First-principles data

1. Sc3RuIr2P3 in Amm2, -1% biaxial strain in the (010) plane: DFT-PBEsol V/N 14.5 A^3/atom
2. ordered Fe2Sb0.5As0.5 in P4mm, -1.2% biaxial strain in the (110) plane: DFT-PBEsol unit-cell edge length a 3.733 Å, c-axis lattice parameter 5.788 Å, density ρ 8.652 g/cm^3, mean nearest-neighbour distance 2.433 Å, shortest Fe–neighbor distance in the first coordination shell 2.403 Å, longest Fe bond length in the first coordination shell 2.672 Å
3. BiSnSbSe4 in R3m, +2% uniaxial strain along [0001]: revTPSS density of states within about 0.2 eV of the Fermi energy 0.439 states/eV per atom
4. ReWSSe3 in P3m1, at 4 GPa: DFT-PBEsol density of states within about 0.2 eV of the Fermi energy 0.478 states/eV per atom, maximum spin magnetic moment on a single atom 0.000 Bohr magnetons
5. YSc2InN4 in I4/mmm, -2.4% uniaxial strain along [110]: DFT-r2SCAN electron effective mass m* 0.35 mₑ
6. Sc2SeTe2, sheet: DFT-PBE (remark: without LO-TO splitting) highest phonon wavenumber at q = 0 (without LO–TO splitting) 253 cm^-1
7. HfNi2Si2 in I4/mmm, -2% uniaxial strain along [001]: DFT-PBEsol mean transverse normal strain 0.828 %
8. copper zinc oxide (CuZnO2) in P3m1: rVV10 density of states within about 0.4 eV of the Fermi energy 0.629 states/eV per atom, maximum spin magnetic moment on a single atom 0.001 Bohr magnetons
9. PbGeSi2O8 in C2: r2SCAN+D3(BJ) theoretical bandgap energy 2.51 eV
10. ordered Ga0.5Al0.5P in Pmn21: DFT-r2SCAN hole effective mass m_h* harmonically averaged over directions 0.294 mₑ
11. ordered InP0.5As0.5 in Pm: DFT-PBEsol (remark: without LO-TO splitting) highest phonon wavenumber at q = 0 (without LO–TO splitting) 317 cm^-1
12. Zr4CP4 in I4/mmm, +0.75% biaxial strain in the (001) plane: SevenNet-0 (machine-learned potential) V/N 24.5 A^3/atom